Calculated properties

Crystal; Space group; System; Functional; Result; lab value
Mo2Re2S7Se; P3m1; -; vdW-DF3-opt1; D(E) averaged from about 0.4 eV below to about 0.4 eV above E_F 0.523 states/eV per atom; -
MnSe2; P-3m1; up-up-down magnetic order; r2SCAN+rVV10; "D(E) averaged from about 0.4 eV below to about 0.4 eV above E_F 0.326 states/eV per atom; spin polarization near the Fermi level 16.57 %; maximum spin magnetic moment on a single atom 3.335 μB; energy difference ΔE with respect to the FM-initialised solution 59.52 meV per Mn atom"; MnSe2 (cubic, Pa-3): ordered moment 5 μB (for Mn, 4.2 K)
In5GaN5As; Cm; +1% biaxial strain in the (001) plane; DFT (PBEsol); "D(E) averaged from about 0.4 eV below to about 0.4 eV above E_F 0.075 states/eV per atom; strain energy 1.802 meV atom⁻¹; average in-plane stress (tensile positive) 1.800 GPa"; -
MnNi2Al3; P4/mmm; -; DFT-LDA; "D(E) averaged from about 0.4 eV below to about 0.4 eV above E_F 0.481 states/eV per atom; maximum spin magnetic moment on a single atom 2.212 μB"; -
Mg2Fe10As3P; C2; -; HSEsol; "D(E) averaged from about 0.4 eV below to about 0.4 eV above E_F 0.316 states/eV per atom; spin polarization near the Fermi level -12.35 %; maximum spin magnetic moment on a single atom 2.899 μB"; -
Y6AsP4Bi; C2/m; ε_[001] = +0.8%, uniaxial; DFT (r2SCAN); "D(E) averaged from about 0.4 eV below to about 0.4 eV above E_F 0.106 states/eV per atom; strain energy 0.590 meV atom⁻¹; uniaxial stress (tension positive) 0.991 GPa"; -
Ta10Nb3; P-1; -; BEEF-vdW; D(E) averaged from about 0.4 eV below to about 0.4 eV above E_F 1.352 states/eV per atom; -
Sn2Cu5S7; C2; biaxially strained by +1.2% in the (100) plane; DFT (r2SCAN); "D(E) averaged from about 0.4 eV below to about 0.4 eV above E_F 0.385 states/eV per atom; strain energy 1.507 meV atom⁻¹; average in-plane stress (tensile positive) 1.107 GPa"; -
W2Mo2NbCrC6; Cm; -3.6% biaxial strain parallel to (001), zero out-of-plane strain; DFT (PBEsol); "D(E) averaged from about 0.4 eV below to about 0.4 eV above E_F 0.319 states/eV per atom; strain energy 81.39 meV atom⁻¹; average in-plane stress (tensile positive) -39.14 GPa"; -
Ni5Cu3In4; P3m1; at 8 GPa; DFT (r2SCAN); D(E) averaged from about 0.4 eV below to about 0.4 eV above E_F 0.500 states/eV per atom; -
HfZrTi6Ge4; Amm2; -; SCAN; D(E) averaged from about 0.4 eV below to about 0.4 eV above E_F 0.926 states/eV per atom; -
UIrPb2; Immm; -; LDA (VWN); "D(E) averaged from about 0.4 eV below to about 0.4 eV above E_F 1.713 states/eV per atom; spin polarization near the Fermi level 42.51 %; maximum spin magnetic moment on a single atom 2.393 μB"; -